Calculated properties

Formula & Space group & Case & Theory & Remark & Result \\
\hline
Au$_{3}$Pd$_{5}$Sn$_{8}$ & Pm & in the Au$_{3}$Cu$_{5}$Sn$_{8}$ lattice & r²SCAN+SOC & - & density of states within about 0.4 eV of the Fermi level 0.390 states/eV per atom \\
Ga$_{2}$Pt$_{2}$ScTa & Pmc2$_{1}$ & - & r²SCAN+rVV10 & - & density of states within about 0.4 eV of the Fermi level 0.590 states/eV per atom \\
Sr3V2O5Br2 & I4/mmm & - & DFT (PBEsol) & - & density of states within about 0.4 eV of the Fermi level 0.415 states/eV per atom; spin polarisation near the Fermi level 84.96 %; largest spin moment on one atom 1.759 μB \\
ζ-FeZn$_{13}$ & - & biaxially strained by -2% in the (001) plane & DFT (LDA) & - & density of states within about 0.4 eV of the Fermi level 0.312 states/eV per atom; largest spin moment on one atom 0.000 μB \\
Cr$_{3}$MoO$_{8}$ & P2/m & - & DFT (PBEsol) & - & density of states within about 0.4 eV of the Fermi level 0.356 states/eV per atom; spin polarisation near the Fermi level 56.22 %; largest spin moment on one atom 2.303 μB \\
C$_{7}$NbTa$_{6}$ & Immm & biaxially strained by -1% in the (001) plane & DFT (PBEsol) & - & density of states within about 0.4 eV of the Fermi level 0.312 states/eV per atom; energy relative to the unstrained cell 5.067 meV/atom; mean in-plane stress, positive in tension -7.436 GPa \\
Mo3 Re1 S8 & Pmm2, orthorhombic & +0.8% biaxial strain in the (010) plane & r²SCAN+D3(BJ) & - & density of states within about 0.4 eV of the Fermi level 0.283 states/eV per atom; energy relative to the unstrained cell 1.450 meV/atom; mean in-plane stress, positive in tension 1.662 GPa \\
Sr2MnO3Cl & P4/nmm & no spin & DFT (LDA) & - & density of states within about 0.4 eV of the Fermi level 0.673 states/eV per atom \\
Co$_{3}$IrSi$_{8}$ & R$\bar{3}$m & at 4 GPa & DFT (PBEsol) & - & density of states within about 0.4 eV of the Fermi level 0.331 states/eV per atom \\
Ti3Ta5C4 & P3m1 & - & DFT (PBE) & - & density of states within about 0.4 eV of the Fermi level 0.642 states/eV per atom \\
CoFe$_{3}$Ni$_{4}$Pt$_{4}$ & Pmm2 & -1% [100] uniaxial strain & DFT (PBE) & - & density of states within about 0.4 eV of the Fermi level 0.922 states/eV per atom; spin polarisation near the Fermi level -52.41 %; largest spin moment on one atom 3.072 μB; energy relative to the unstrained cell 0.692 meV/atom; uniaxial stress, positive in tension -1.698 GPa \\
Li$_{13}$Sn$_{5}$ & P$\bar{3}$m1 & - & AM05 & - & density of states within about 0.4 eV of the Fermi level 0.188 states/eV per atom \\
Pd$_{4}$Se$_{4}$Te$_{6}$Ti & P3m1 & - & vdW-DF-cx & - & density of states within about 0.4 eV of the Fermi level 0.509 states/eV per atom \\
RuSiTi & Pnma & - & TPSS & - & density of states within about 0.4 eV of the Fermi level 0.566 states/eV per atom \\
MoTaW$_{2}$ & C2/c & - & DFT (r2SCAN) & - & density of states within about 0.4 eV of the Fermi level 0.408 states/eV per atom; energy relative to the C2/m order with 44% unlike pairs 0.049 meV/atom \\
CoCuSb6 & Pmn21 & +4.5% uniaxial strain along [010], other dimensions held & DFT (LDA) & - & density of states within about 0.4 eV of the Fermi level 0.521 states/eV per atom; energy relative to the unstrained cell 12.47 meV/atom; uniaxial stress, positive in tension 3.498 GPa \\
NbMo2WSe8 & Pmm2 & -0.75% biaxial strain in the (010) plane & DFT (LDA) & - & density of states within about 0.4 eV of the Fermi level 0.342 states/eV per atom \\
W6AlSiC4 & P-6m2 & - & DFT (PBE) & - & density of states within about 0.4 eV of the Fermi level 0.622 states/eV per atom \\
Co$_{4}$Fe$_{2}$MnNi$_{5}$ & Pmmm & - & r²SCAN+rVV10 & - & density of states within about 0.4 eV of the Fermi level 0.678 states/eV per atom; spin polarisation near the Fermi level -52.33 %; largest spin moment on one atom 3.198 μB \\
In6Sb5N & P31m & -3.6% biaxial strain in the (0001) plane, other dimensions held & SCAN & - & density of states within about 0.4 eV of the Fermi level 0.094 states/eV per atom \\
B$_{13}$N$_{2}$ & R$\bar{3}$m & at 8 GPa & r²SCAN+rVV10 & - & density of states within about 0.4 eV of the Fermi level 0.175 states/eV per atom \\
Mo$_{6}$S$_{8}$Sb & R$\bar{3}$ & - & DFT (PBEsol) & doubtful & density of states within about 0.4 eV of the Fermi level 0.387 states/eV per atom \\
hexagonal Si$_{3}$V$_{5}$ & - & - & DFT (PBE) & doubtful: the average over energy may be far from the value at the Fermi level itself, and can even change the other way & density of states within about 0.4 eV of the Fermi level 0.951 states/eV per atom \\
HfN$_{2}$V & P3m1 & - & optB86b-vdW & - & density of states within about 0.4 eV of the Fermi level 0.574 states/eV per atom \\